PdSiGe (space group Pmn21)
functional: PET-OMat-S (machine-learned potential)
shear modulus (VRH average): 34.60 GPa
Young's modulus (Voigt–Reuss–Hill average): 94.13 GPa
ν (Hill average): 0.360
polycrystalline longitudinal elastic wave velocity vl: 4.858 km s⁻¹
transverse sound velocity vt of the polycrystalline aggregate: 2.271 km s⁻¹
ΘD (elastic): 295.5 K

Ba2SrNBi (space group P4/mmm)
functional: PET-MAD-S 1.6+D3(BJ) (machine-learned potential)
shear modulus (VRH average): 31.21 GPa
Young's modulus (Voigt–Reuss–Hill average): 75.67 GPa
elastic stiffness constant C11: 89.01 GPa
elastic stiffness constant C12: 15.66 GPa
elastic stiffness constant C13: 24.43 GPa
elastic stiffness constant C33: 87.97 GPa

BiGaMg2O6 (space group R3, rhombohedral)
functional: SevenNet-l3i5 (machine-learned potential)
shear modulus (VRH average): 66.72 GPa
Young's modulus (Voigt–Reuss–Hill average): 173.3 GPa
elastic stiffness constant C11: 245.2 GPa
elastic stiffness constant C12: 105.7 GPa
elastic stiffness constant C13: 88.86 GPa
elastic stiffness constant C33: 233.7 GPa

Be2MgSe3 (space group Cc, monoclinic)
functional: PET-OMAD-S (machine-learned potential)
shear modulus (VRH average): 32.44 GPa
Young's modulus (Voigt–Reuss–Hill average): 83.20 GPa
ν (Hill average): 0.282
polycrystalline longitudinal elastic wave velocity vl: 5.206 km s⁻¹
transverse sound velocity vt of the polycrystalline aggregate: 2.868 km s⁻¹
ΘD (elastic): 353.0 K

Pd2Cd5Cu (space group Cmmm)
functional: PET-OMat-S (machine-learned potential)
remark: doubtful: it relaxed to a cell whose proportions differ from the given one's by over 8%
shear modulus (VRH average): 21.22 GPa
Young's modulus (Voigt–Reuss–Hill average): 59.00 GPa
ν (Hill average): 0.390
polycrystalline longitudinal elastic wave velocity vl: 3.508 km s⁻¹
transverse sound velocity vt of the polycrystalline aggregate: 1.490 km s⁻¹
ΘD (elastic): 190.6 K

CrMo2W (space group F-43m, cubic)
functional: MACE-MPA-0 (machine-learned potential)
shear modulus (VRH average): 118.3 GPa
Young's modulus (Voigt–Reuss–Hill average): 316.7 GPa
elastic stiffness constant C11: 545.4 GPa
elastic stiffness constant C12: 217.5 GPa
elastic stiffness constant C44: 94.85 GPa
ν (Hill average): 0.339

TiSi3O8 (space group P2/m, monoclinic)
functional: r²SCAN
shear modulus (VRH average): 190.8 GPa
Young's modulus (Voigt–Reuss–Hill average): 469.1 GPa
ν (Hill average): 0.229
polycrystalline longitudinal elastic wave velocity vl: 11.28 km s⁻¹
transverse sound velocity vt of the polycrystalline aggregate: 6.689 km s⁻¹

Cu2ScLaO4 (space group P-3m1, trigonal)
functional: PBEsol
shear modulus (VRH average): 26.25 GPa
Young's modulus (Voigt–Reuss–Hill average): 73.39 GPa
elastic stiffness constant C11: 151.7 GPa
elastic stiffness constant C12: 79.60 GPa
elastic stiffness constant C13: 98.77 GPa

AgBiO3 (space group C2/m)
functional: PBEsol
shear modulus (VRH average): 17.40 GPa
Young's modulus (Voigt–Reuss–Hill average): 48.73 GPa
ν (Hill average): 0.400
polycrystalline longitudinal elastic wave velocity vl: 3.607 km s⁻¹
transverse sound velocity vt of the polycrystalline aggregate: 1.472 km s⁻¹
ΘD (elastic): 200.8 K

IrPtMo5Nb (space group Pmm2, orthorhombic)
functional: PET-MAD-S 1.6 (machine-learned potential)
shear modulus (VRH average): 73.04 GPa
Young's modulus (Voigt–Reuss–Hill average): 195.2 GPa
ν (Hill average): 0.336
polycrystalline longitudinal elastic wave velocity vl: 4.830 km s⁻¹
transverse sound velocity vt of the polycrystalline aggregate: 2.400 km s⁻¹
ΘD (elastic): 320.1 K

Al6GaBN8 (space group P-4m2, tetragonal)
functional: PBEsol
shear modulus (VRH average): 128.9 GPa
Young's modulus (Voigt–Reuss–Hill average): 321.8 GPa
elastic stiffness constant C11: 427.5 GPa
elastic stiffness constant C12: 52.52 GPa
elastic stiffness constant C13: 162.9 GPa

Pb4Se2STe (space group Cm, monoclinic)
functional: PET-MAD-S 1.6 (machine-learned potential)
shear modulus (VRH average): 22.13 GPa
Young's modulus (Voigt–Reuss–Hill average): 57.25 GPa
max. Γ phonon freq. (computed cell): 168.5 1/cm
ΔH_mix relative to Pb4S3Te (C2/m) and Pb4Se3Te (C2/m): 1.069 meV/atom
ν (Hill average): 0.293
polycrystalline longitudinal elastic wave velocity vl: 3.098 km s⁻¹

NiRh3Ca2 (space group R-3m, rhombohedral)
functional: PET-OMat-S (machine-learned potential)
shear modulus (VRH average): 54.35 GPa
Young's modulus (Voigt–Reuss–Hill average): 140.7 GPa
elastic stiffness constant C11: 199.6 GPa
elastic stiffness constant C12: 89.49 GPa
elastic stiffness constant C13: 66.14 GPa
elastic stiffness constant C33: 187.7 GPa

In7As5Sb2 (space group I-4m2, tetragonal)
functional: PET-OMat-S (machine-learned potential)
shear modulus (VRH average): 22.10 GPa
Young's modulus (Voigt–Reuss–Hill average): 56.79 GPa
elastic stiffness constant C11: 77.28 GPa
elastic stiffness constant C12: 19.64 GPa
elastic stiffness constant C13: 34.67 GPa
elastic stiffness constant C33: 63.11 GPa

Cu2Ca3 (space group P-3m1, trigonal)
functional: PET-MAD-S 1.6 (machine-learned potential)
shear modulus (VRH average): 13.47 GPa
Young's modulus (Voigt–Reuss–Hill average): 35.81 GPa
elastic stiffness constant C11: 49.81 GPa
elastic stiffness constant C12: 28.13 GPa
elastic stiffness constant C13: 28.07 GPa
elastic stiffness constant C33: 47.41 GPa

Hf2MoAg (space group P4/mmm)
functional: MACE-MPA-0 (machine-learned potential)
shear modulus (VRH average): 53.41 GPa
Young's modulus (Voigt–Reuss–Hill average): 141.5 GPa
elastic stiffness constant C11: 209.8 GPa
elastic stiffness constant C12: 89.31 GPa
elastic stiffness constant C13: 107.4 GPa
elastic stiffness constant C33: 182.8 GPa

Al4Sc3YSi4 (space group Cm, monoclinic)
functional: SevenNet-0 (machine-learned potential)
shear modulus (VRH average): 32.55 GPa
Young's modulus (Voigt–Reuss–Hill average): 87.21 GPa
ν (Hill average): 0.340
polycrystalline longitudinal elastic wave velocity vl: 6.281 km s⁻¹
transverse sound velocity vt of the polycrystalline aggregate: 3.094 km s⁻¹
ΘD (elastic): 394.1 K

Al2InNP2 (space group P3m1, trigonal)
functional: PET-OMat-S (machine-learned potential)
shear modulus (VRH average): 46.48 GPa
Young's modulus (Voigt–Reuss–Hill average): 118.6 GPa
elastic stiffness constant C11: 162.5 GPa
elastic stiffness constant C12: 55.27 GPa
elastic stiffness constant C13: 43.88 GPa
elastic stiffness constant C33: 184.9 GPa

SnPb5S5Se (space group P3m1, trigonal)
functional: PBEsol
shear modulus (VRH average): 32.31 GPa
Young's modulus (Voigt–Reuss–Hill average): 81.70 GPa
elastic stiffness constant C11: 99.01 GPa
elastic stiffness constant C12: 29.59 GPa
elastic stiffness constant C13: 44.88 GPa
elastic stiffness constant C33: 83.37 GPa

VPd5 (space group Cmmm)
functional: SevenNet-l3i5 (machine-learned potential)
shear modulus (VRH average): 49.28 GPa
Young's modulus (Voigt–Reuss–Hill average): 133.4 GPa
ν (Hill average): 0.354
polycrystalline longitudinal elastic wave velocity vl: 4.506 km s⁻¹
transverse sound velocity vt of the polycrystalline aggregate: 2.142 km s⁻¹
ΘD (elastic): 290.7 K

SnHg2SiP4 (space group I-4, tetragonal)
functional: PET-OMat-S (machine-learned potential)
shear modulus (VRH average): 31.36 GPa
Young's modulus (Voigt–Reuss–Hill average): 80.53 GPa
elastic stiffness constant C11: 91.15 GPa
elastic stiffness constant C12: 45.58 GPa
elastic stiffness constant C13: 49.91 GPa
elastic stiffness constant C33: 85.59 GPa

AlGaSrTe4 (space group P4/nbm, tetragonal)
functional: PET-OMat-S+D3(BJ) (machine-learned potential)
shear modulus (VRH average): 16.83 GPa
Young's modulus (Voigt–Reuss–Hill average): 41.91 GPa
elastic stiffness constant C11: 40.36 GPa
elastic stiffness constant C12: 20.20 GPa
elastic stiffness constant C13: 15.52 GPa
elastic stiffness constant C33: 67.42 GPa

CdBa2SeO6 (space group Fm-3m, cubic)
functional: LDA
shear modulus (VRH average): 71.33 GPa
Young's modulus (Voigt–Reuss–Hill average): 183.2 GPa
elastic stiffness constant C11: 234.8 GPa
elastic stiffness constant C12: 95.25 GPa
elastic stiffness constant C44: 72.37 GPa
ν (Hill average): 0.285

AuAgCu2 (space group P2/m, monoclinic)
functional: SevenNet-0 (machine-learned potential)
shear modulus (VRH average): 24.69 GPa
Young's modulus (Voigt–Reuss–Hill average): 69.18 GPa
ν (Hill average): 0.401
polycrystalline longitudinal elastic wave velocity vl: 3.564 km s⁻¹
transverse sound velocity vt of the polycrystalline aggregate: 1.447 km s⁻¹
ΘD (elastic): 196.9 K

CuPdRhHf (space group Pmmm, orthorhombic)
functional: PET-OMat-S (machine-learned potential)
shear modulus (VRH average): 83.45 GPa
Young's modulus (Voigt–Reuss–Hill average): 216.5 GPa
ν (Hill average): 0.297
polycrystalline longitudinal elastic wave velocity vl: 4.833 km s⁻¹
transverse sound velocity vt of the polycrystalline aggregate: 2.596 km s⁻¹
ΘD (elastic): 348.9 K

Pt2RbKCs2C4 (space group Cm, monoclinic)
functional: PET-OMat-S (machine-learned potential)
shear modulus (VRH average): 15.51 GPa
Young's modulus (Voigt–Reuss–Hill average): 40.62 GPa
max. Γ phonon freq. (computed cell): 1793 1/cm
ΔH_mix relative to CsRbPtC2 (P3m1) and CsKPtC2 (P3m1): -0.272 meV/atom
ν (Hill average): 0.309
polycrystalline longitudinal elastic wave velocity vl: 3.390 km s⁻¹

CdLiSb (space group P63mc, hexagonal)
functional: PET-OMat-S+D3(BJ) (machine-learned potential)
shear modulus (VRH average): 11.13 GPa
Young's modulus (Voigt–Reuss–Hill average): 30.69 GPa
elastic stiffness constant C11: 64.44 GPa
elastic stiffness constant C12: 53.54 GPa
elastic stiffness constant C13: 22.04 GPa
elastic stiffness constant C33: 62.90 GPa

Zr2AgGa (space group P4/mmm)
functional: PET-MAD-S 1.6 (machine-learned potential)
shear modulus (VRH average): 32.36 GPa
Young's modulus (Voigt–Reuss–Hill average): 87.67 GPa
elastic stiffness constant C11: 127.1 GPa
elastic stiffness constant C12: 81.98 GPa
elastic stiffness constant C13: 91.34 GPa
elastic stiffness constant C33: 120.5 GPa

In5CuY (space group P4/mmm, tetragonal)
functional: SevenNet-l3i5 (machine-learned potential)
shear modulus (VRH average): 7.99 GPa
Young's modulus (Voigt–Reuss–Hill average): 22.79 GPa
elastic stiffness constant C11: 61.62 GPa
elastic stiffness constant C12: 47.60 GPa
elastic stiffness constant C13: 45.35 GPa
elastic stiffness constant C33: 60.84 GPa

Mo5W2Al (space group I4/mmm, tetragonal)
functional: PET-OMat-S (machine-learned potential)
shear modulus (VRH average): 92.35 GPa
Young's modulus (Voigt–Reuss–Hill average): 244.6 GPa
elastic stiffness constant C11: 363.9 GPa
elastic stiffness constant C12: 168.2 GPa
elastic stiffness constant C13: 172.5 GPa
elastic stiffness constant C33: 337.2 GPa

Cu3LaGe (space group Cm, monoclinic)
functional: PET-OMat-S (machine-learned potential)
shear modulus (VRH average): 19.63 GPa
Young's modulus (Voigt–Reuss–Hill average): 54.93 GPa
ν (Hill average): 0.399
polycrystalline longitudinal elastic wave velocity vl: 3.949 km s⁻¹
transverse sound velocity vt of the polycrystalline aggregate: 1.618 km s⁻¹
ΘD (elastic): 208.8 K

Bi2GeTe4 (space group C2/m, monoclinic)
functional: MACE-MPA-0 (machine-learned potential)
shear modulus (VRH average): 14.89 GPa
Young's modulus (Voigt–Reuss–Hill average): 38.82 GPa
ν (Hill average): 0.304
polycrystalline longitudinal elastic wave velocity vl: 2.741 km s⁻¹
transverse sound velocity vt of the polycrystalline aggregate: 1.455 km s⁻¹
ΘD (elastic): 149.8 K